Simulation summary

r2SCAN meta-GGA predicts that an O atom (bonded to 2 In and 1 Ga; 2.75 Å from the defect) at an O vacancy holding one H (charge +1; as H on metal; the missing O was bonded to 1 In, 1 Ga and 1 Zn; nearest metals Ga at 1.7 Å, Zn at 1.8 Å, In at 2.3 Å, Zn at 3.4 Å and In at 3.5 Å) in amorphous In-Ga-Zn oxide (In:Ga:Zn = 5:1:3) (remark: not checked against measurements; a learned potential made the glass; without the cell's charged background, about 0.2 eV higher per unit of positive charge; with the core hole its sign may differ) has an initial-state contribution to the O 1s binding energy shift from the average over O atoms in the defect-free film of 0.17 eV and an initial-state O 1s core-level shift (CLS) from the same atom's binding energy in the pristine structure of 0.14 eV.
r2SCAN meta-GGA gives the recoil ejection of O from the surface of bare bixbyite In2O3(111) (kick 25° from the outward normal at a random open azimuth to the O atom, which has 3 O-In bonds to the surface and is outermost, 1.78 nm² cell at 0 K) (remark: not checked against measurements; not converged with the k-mesh) an unrelaxed removal energy of neutral O (all atoms fixed) of 5.96 eV.
HISS gives oxygen vacancy in amorphous In–La–O (In:La = 5:1) (mean over sites) (remark: a learned potential made the glass; not checked against measurements) a minimum single-hop barrier for vacancy migration, q = +2 of 0.33 eV.
PBE0-D3(BJ)//ωB97X-D3(BJ) predicts that the protolytic elimination of HBr from Ti(CH3O)2Br2 + CH3OH to form Ti(CH3O)3Br in the gas phase (remark: the same calculation in ωB97M-V missed its lab check on activation energies; the saddle lies below the separated products) has an activation enthalpy at 298 K relative to the separated reactants on the singlet surface of -3.4 kJ mol⁻¹.
rev-vdW-DF2 predicts that the hydrogen atom adsorbed on the Si termination of TaSi2(10-12) (the most weakly bound atom of an adsorbed layer of 9.8 H atoms/nm² (10 per cell), with the others left on the surface, most stable site) (remark: metastable, as a structure with another adatom moved lies lower) has a vertical position of H above the clean surface's outermost atoms of 0.21 Å, a closest hydrogen–silicon contact distance of 1.69 Å, a closest hydrogen–tantalum contact distance of 1.93 Å, a shortest distance from this hydrogen atom to another hydrogen atom of the layer of 2.39 Å and a Bader effective charge of H of -0.53 e.
HSE06 hybrid DFT gives Ga on Si's site next to Mg on Si's site in 4H-SiC (P63mc) (4H polytype, charge 0, spin 3/2, on the hexagonal site of Si and the quasi-cubic site of Si, about Cs symmetry, nucleus: C with 3 Si at 1.86 Å and 1 Mg at 2.17 Å, 3.34 Å from the atom with the most spin) a principal ¹³C hyperfine coupling constant of smallest magnitude of 2.79 MHz, an A(¹³C) principal value (second largest in magnitude) of 2.85 MHz, a ¹³C hyperfine tensor eigenvalue with the largest absolute value of 40.6 MHz and a core-polarization contribution to the ¹³C isotropic hyperfine coupling constant of -15.1 MHz.
r2SCAN ΔSCF on r2SCAN+rVV10 geometries predicts that a surface Ru atom (bonded to H and 9 Ru; level with the adsorbate-free surface's top heavy atom; one of 2 alike) beside intact adsorbed Ta(NtBu)(NEt2)3 on bare Ru(0001) surface (coverage 0.63 per nm²) (remark: its lab check passed, but had no case like this) has a binding energy of the Ru 3d5/2 photoemission line (zero at the Fermi level, calibrated using one measured line) of 279.66 eV, a ΔBE(Ru 3d5/2) vs. the substrate peak of -0.33 eV, an initial-state contribution to the substrate-referenced ruthenium 3d5/2 binding-energy shift of -0.28 eV and a final-state contribution to the Ru 3d5/2 core-level shift relative to the substrate peak of -0.05 eV.
r2SCAN on HSE06 geometries gives Nb on Hf's site next to a vacancy of O in monoclinic HfO2 (P21/c) (charge -1, spin 1, on the O site with 4 Hf at a mean 2.20 Å, about C1 symmetry) a total net spin on hafnium atoms of 0.15 electrons, a total net spin on niobium atoms of 1.43 electrons and a total net spin on oxygen atoms of 0.42 electrons.
binary-encounter-Bethe (BEB) theory on G0W0 levels//ωB97X-D3(BJ) gives gaseous ZnPh (name: phenylzinc) (remark: not checked against measurements) a total EI cross section (50 eV) of 16.7 Å², a total EI cross section (70 eV) of 17.5 Å², a total EI cross section (100 eV) of 17.1 Å², a total EI cross section (200 eV) of 13.8 Å², a total EI cross section (500 eV) of 8.41 Å² and a total EI cross section (1000 eV) of 5.24 Å².
r2SCAN on r2SCAN+rVV10 geometries predicts that the reaction Ge-Se + HF → Ge-F + H-Se of one molecule with one Ge-Se bond in GeSe2 in non-crystalline form (at one 2.37 Å bond picked as typical, with the attacked Ge bonded to 4 Se, and the leaving Se to 2 Ge at an angle of 98° to the bond) (remark: barely checked against measurements; a learned potential made the glass; probably about 0.2 eV too low, to judge by coupled cluster on molecules; the highest of 2 saddles) has a relative TS energy ΔETS (w.r.t. the gas-phase reactant and guest-free glass) of 1.09 eV and an Ea (from the molecule's lowest state next to the bond) of 1.41 eV.
HSE06 hybrid DFT gives K on Ga's site in GaAl7N8 (Cm) (an ordered alloy) (remark: the host's gap may be too narrow) a (2+/+) double donor level above the valence band of 0.51 eV, a (2+/+) double donor level below the conduction band of 4.72 eV, a (+/0) donor level above the valence band of 1.16 eV, a (+/0) donor level below the conduction band of 4.07 eV, a (0/−) acceptor level above the valence band of 1.66 eV and a (0/−) acceptor level below the conduction band of 3.57 eV.
HSE06 ΔSCF on r2SCAN+rVV10 geometries predicts that a Si atom (in Cl4Si2; bonded to 3 Cl and Si) of the adsorbed product of the step O-H* + O-Si(SiCl3)Cl2* → (O)2Si(SiCl3)Cl* + HCl (earlier: Si2Cl6 binds at O-H and loses Cl as HCl; SiCl3 = trichlorosilyl) on Si(100)-2×1 surface saturated with H–Si–Si–OH dimers, all oriented the same way within a row (coverage 0.85 per nm²) (remark: its lab check passed, but had no case like this; the surface is metastable, as it has a lower form; the product may have lower forms) has a Si 2p3/2 BE (vs. E_vac of the adsorbate-free surface, one-point calibration to experiment) of 107.53 eV and a ΔBE(Si 2p3/2) vs. the substrate peak of 3.85 eV.
ωB97M-V//ωB97X-D3(BJ) predicts that the gas-phase ligand exchange SiHCl3 + SiF4 → SiCl3F + SiHF3 (remark: not checked against measurements) has an activation enthalpy at 298 K relative to the separated reactants on the singlet surface of 185.1 kJ mol⁻¹.
DD-PBE0 on HSE06 geometries predicts that the Ge_Zr-Ti_Zr complex in m-zirconium dioxide (charge +1, spin 1/2, about C1 symmetry, nucleus: O with 1 Ti at 1.91 Å and 2 Zr at 2.11 to 2.14 Å, 2.57 Å from the atom with the most spin) (remark: a lower, rearranged state exists) has an isotropic part of the ¹⁷O hyperfine tensor of -4.20 MHz, a ¹⁷O dipolar hyperfine coupling T (A∥ = a_iso + 2T) of -3.37 MHz, an electric quadrupole interaction constant eQV_zz/h of O-17 of -1.59 MHz and a ∫(ρ↑ − ρ↓) dV over the atom's Voronoi cell of 0.017 electrons.
PBEsol ΔSCF on r2SCAN+rVV10 geometries gives a C atom (bonded to 3 H and O) of intact adsorbed MeOH on bare β-Ga2O3 (010) surface (coverage 0.73 per nm²) (remark: not checked against measurements; the surface is metastable, as it has a lower form) a BE(C 1s) − BE(1s of C bonded to 3 H and O in gaseous MeOH) of 0.03 eV.
r2SCAN on r2SCAN+rVV10 geometries gives intact adsorbed HCl on bare β-Si3N4(10-10) (coverage 0.76 per nm²) (remark: at best metastable, as a reacted form is lower) a change in vacuum level on adsorption (after minus before) of -0.62 eV.